BaSb2Xe5F22 [Fmmm, no. 69], free holes
functional: r²SCAN with spin–orbit coupling
remark: The holes are so heavy that they may hop rather than move in bands, which the calculation assumes
maximum S²σ/τ at 300 K: 2.8 ×10¹⁰ W/(m K² s)
maximum S²σ/τ at 600 K: 1.8 ×10¹⁰ W/(m K² s)
maximum S²σ/τ at 900 K: 1.3 ×10¹⁰ W/(m K² s)

SnHgCu2Te3S [Cm, no. 8], negative charge carriers (e⁻)
functional: HSE06 with spin–orbit coupling
maximum S²σ/τ at 300 K: 2.2 ×10¹⁰ W/(m K² s)
maximum S²σ/τ at 600 K: 7.8 ×10¹⁰ W/(m K² s)
maximum S²σ/τ at 900 K: 16 ×10¹⁰ W/(m K² s)